Within optB86b-vdW on r²SCAN geometries, an indium atom occupying a silicon lattice site (In_{Si}) in Ni3Si (Pm-3m) (remark: not checked against measurements) is found to have a dissolution energy of In with elemental bulk In and Si as reference states of 1.93 eV.

Within r²SCAN, the SiC(10-10) surface (P63mc) (wurtzite-type, 18.6 Å slab model cut between layers spaced 1.77 Å apart, silicon and carbon in both surface layers, geometry optimized in the (1×1) cell, silicon atom lying 0.15 Å deeper than the outermost atom) is found to have an atomic displacement along the outward surface normal from the bulk-truncated position of -0.25 Å, a magnitude of the lateral shift from the unrelaxed bulk position of 0.11 Å, a partial charge from Bader analysis of 2.53 e and a shortest silicon-carbon distance of 1.725 Å.

Within HSE06 on r²SCAN geometries, a Ga atom (bonded to 4 O at 1.81 to 1.92 Å) (the lower in coupling of 2 such) in amorphous In-Ga-Zn-O (In:Ga:Zn = 1:4:1) (melt-quench model no. 3, without defects) (remark: such values missed their lab check; a learned potential made the glass) is found to have a ⁷¹Ga quadrupolar coupling constant C_Q of -20.4 MHz.

Within r²SCAN + transition-state theory, H at an interstitial site in amorphous In-Sn-Zn oxide (In:Sn:Zn = 3:1:2 at. ratio) (145-atom supercell, sample 2) (remark: a learned potential made the glass; the activation energy is too high, to judge by measurements on In-Ga-Zn oxides) is found to have an Arrhenius Ea of defect diffusivity D, charge +1, 100–400 °C of 0.97 eV and a log10 of the diffusion pre-exponential factor D0 in cm²/s, charge state +1, 100 to 400 °C of -2.2.

zinc blende GaN with Zn on 25% of the cation sites and Ge on 25% of the cation sites (stress-free, one quasi-random Ga24Zn12Ge12N48 cell) was studied in r²SCAN+rVV10, where its mean qB(Ga) equals 1.66 e, its mean qB(Ge) equals 2.06 e, its mean qB(Zn) equals 1.11 e and its mean qB(N) equals -1.62 e.

Within RPBE at r²SCAN's lattice, N on As's site next to S on As's site in zinc-blende GaAs (F-43m) (charge +1, Cs symmetry, local vibrational mode: the 3rd highest of 3) (remark: the cell may be too small) is found to have a harmonic frequency calculated in the 64-atom host supercell with one k-point of 425 cm^-1.

Within HSE06 on r²SCAN geometries, an O atom (bonded to 3 In at 2.04 to 2.11 Å) in amorphous indium zinc oxide with an atomic In:Zn ratio of 2:1 (melt-quench model no. 8, without defects) (remark: such values missed their lab check; a learned potential made the glass) is found to have an oxygen-17 quadrupolar coupling C_Q of 4.82 MHz.

Within r²SCAN with HSE06 band edges, a beryllium atom occupying a magnesium lattice site (Be_{Mg}) in ordered Mg0.5Zn0.5O (Pmc21) (chemically ordered alloy) is found to have a maximum stable charge state of 1 e and a minimum stable charge state of 0.00 e.

Within harmonic transition-state theory on rev-vdW-DF2, dissociation of adsorbed Si2Cl6 into 2 SiCl3* on Si-terminated Mo3Si(110) precovered with 3.0 PF3 nm⁻² (simulation cell of 1.35 nm² in the surface plane) (remark: this method missed its lab check on clean surfaces' barriers; the layer rearranges into a higher form than its reference, and a lower one may exist; only an estimate, as no saddle converged; may be too fast, as any rise to the separated fragments isn't counted) is found to have a log10 k_fwd (s⁻¹) at 200 °C of 6.2, a log10 k_fwd (s⁻¹) at 300 °C of 7.3 and a log10 k_fwd (s⁻¹) at 400 °C of 8.1.

Within r²SCAN, interstitial iron diffusion in V2N (P-31m) is found to have a Bader charge on Fe in the most stable configuration of -1.18 e, a Fe magnetic moment in the lowest-energy configuration of 0 μB, a ΔV_rel (ground state) of 12.9 Å^3 and a shortest Fe-V distance in the lowest-energy state of 2.02 Å.

Within r²SCAN molecular dynamics, the recoil ejection of Ge from the surface of surface formed when 0.8 O atoms per nm² are added to clean Ge(100) with p(2×2) dimer buckling (kick along the outward normal to the Ge atom, which has 2 Ge-Ge and 1 Ge-O bonds to the surface and lies 0.07 Å below the highest atom, 1.28 nm² cell at 0 K, one trajectory after a recoil of 6.258 eV, the departing fragment being the kicked atoms with any ligands that hung on them, less any that have broken away) is found to have a maximum restoring force on the departing fragment of 4.42 eV/Å and a rise of the departing fragment at the maximum attractive force of 4.13 Å.

interstitial H in amorphous In-Ge oxide (In:Ge = 5:1) (mean over sites) was studied in DD-PBE0 + transition-state theory with r²SCAN prefactors (remark: a learned potential made the glass; not checked against measurements), where its lg(k/s⁻¹) of the lowest-barrier H⁺ hop to a different O at 100 °C, charge state +1 equals 5.5 and its lg(k/s⁻¹) of the lowest-barrier H⁺ hop to a different O at 250 °C, charge state +1 equals 7.5.

gaseous Ge(SiCl3)Cl3 (name: trichloro(trichlorosilyl)germane) was studied in G0W0@ωB97X-D3(BJ)//ωB97X-D3(BJ), where its ionization energy of occupied level 1, counted from the highest, degenerate levels grouped equals 11.0 eV, its ionization energy of occupied level 2, counted from the highest, degenerate levels grouped equals 12.0 eV, its ionization energy of occupied level 3, counted from the highest, degenerate levels grouped equals 12.5 eV, its ionization energy of occupied level 4, counted from the highest, degenerate levels grouped equals 12.8 eV, its ionization energy of occupied level 5, counted from the highest, degenerate levels grouped equals 13.1 eV and its ionization energy of occupied level 6, counted from the highest, degenerate levels grouped equals 13.4 eV.

the cleavage of the Si–N bond of the silicon nitride cluster model SiF3-NHSiH3 by HF in aqueous solution (extra explicit waters: 6, etchant: 1 M, mechanism: associative) was studied in PBE0-D3(BJ)/SMD//B3LYP-D4 (remark: this method missed its lab check; ωB97M-V's Si-N barriers are far below those from measured etch rates), where its ΔG‡(25 °C, largest rise from reactants or any earlier minimum) equals 37.0 kJ mol⁻¹ and its log10 of the Eyring rate constant per bond (s⁻¹) at 25 °C and 1 M etchant equals 6.3.

Within GGA-PBEsol, (Ca, Si)-codoped w-GaN with Ca on 16.7% and Si on 16.7% of cation sites ((0001) thin film, in-plane biaxial strain -2%, one Ga32Ca8Si8N48 quasirandom supercell, homogeneous ferroelectric switching along the path through the planar h-BN-like configuration) (remark: not checked against measurements) is found to have a polarisation switching barrier of 508.6 meV per formula unit, a reaction energy of polarization switching, E_final − E_initial, without dopant rearrangement of -5.1 meV per formula unit and a spontaneous polarization Ps (half the switched charge along c) of 135.5 μC cm⁻².

the vapor-phase conversion of SiF4 and SiCl3 into SiF3 and SiCl3F by an abstraction mechanism was studied in PW6B95-D3(BJ)//ωB97X-D3(BJ), where its ΔHr(T = 298 K) equals 40.8 kJ mol⁻¹.

Within HSE06 ΔSCF on r²SCAN geometries, a strontium–aluminum defect pair (Sr_{Zr}–Al_{Zr}) in m-ZrO2 (charge -3, atom: Al with 6 O at 1.81 to 2.17 Å, part of the defect) (remark: such values missed their lab check, which had only other elements) is found to have a ΔEB(Al 2p) relative to Al_Zr (q = -1) of -0.65 eV.

the gas-phase protolysis Al(CH3)2Cl + HN(CH3)2 → Al(N(CH3)2)(CH3)Cl + CH4 was studied in r²SCAN-D4//ωB97X-D3(BJ) (remark: the same calculation in ωB97M-V missed its lab check on activation energies), where its enthalpy of the singlet transition state relative to the separated reactants at 298 K equals -11.7 kJ mol⁻¹.

Within RPBE ΔSCF on r²SCAN+rVV10 geometries, a C atom (bonded to H, 2 C and Mg, and to Ta of the surface; C-C 1.42 to 1.43 Å, C-Mg 2.38 Å, C-surface Ta 2.81 Å) of intact adsorbed MgCp2 on clean cubic TaN(100) in a distorted geometry (0.65 nm⁻² coverage) (remark: its lab check passed, but had no case like this; the thin slab distorts; the surface is metastable, as it has a lower form; partly dissociated, with a bond stretched by over 18%; the slab is probably too thin, so it may be 0.4 eV off) is found to have a C 1s binding energy (referenced to the Fermi level, calibrated to one measured line) of 285.05 eV.

Within rev-vdW-DF2, an ordered monolayer of the thiol C10H5F17S (R-SH → RS* + H*, R = 1H,1H,2H,2H-perfluorodecyl, H* on a surface anion) on bare hexagonal La2O3(0001) (remark: not checked against measurements; a small difference, which magnifies errors; at one density or more, includes a rearrangement of the surface) is found to have a differential reaction energy per molecule from 2.49 to 2.99 molecules/nm² (negative = favorable) of -1.3 eV and a differential reaction energy per molecule from 2.99 to 3.74 molecules/nm² (negative = favorable) of -2.8 eV.

Manganese at an interstitial site (Mn_{i}) in tetragonal TiPbO3 (P4mm) was studied in r²SCAN, where its nearest-neighbour Mn–O distance, charge state +3 equals 1.86 Å, its nearest-neighbour Mn–O distance, charge state +2 equals 1.87 Å and its nearest-neighbour Mn–O distance, charge state +1 equals 1.89 Å.

An O atom (in C11H10Co2O5; bonded to C) of the adsorbed product of the step CCTBA → CO* + C11H10Co2O5* (CCTBA dissociates at its Co-C bond) on bare Mo(110) (coverage 0.89 per nm²) was studied in RPBE ΔSCF on r²SCAN+rVV10 geometries (remark: its lab check passed, but had no case like this; the product may have lower forms; a charge-transfer final state, so the main line may lie higher), where its O 1s binding energy (referenced to the Fermi level, calibrated to one measured line) equals 532.65 eV.

OH adsorbed on Si(111), with one OH on each top Si atom (coverage 0.87 per nm², intact) was studied in HSE06-D3//r²SCAN+rVV10 (remark: not checked against measurements; an idealized termination; a bond of the surface opens), where its adsorption energy, defined as E(adsorbate/surface) − E(surface) − E(free adsorbate) equals -2.58 eV.

O on P's site in Ga3AlP4 (P-43m) (an ordered alloy, with the pure elements as reservoirs) was studied in HSE (remark: not checked against measurements), where its formation energy (EF = Eg/2) equals -0.70 eV, its favoured charge state with the Fermi energy at the middle of the band gap equals 1 e, its energy of formation for net charge +1 with the electron chemical potential at the VBM equals -1.84 eV, its energy of formation for net charge 0 with the electron chemical potential at the VBM equals -0.37 eV and its energy of formation for net charge -1 with the electron chemical potential at the VBM equals 1.13 eV.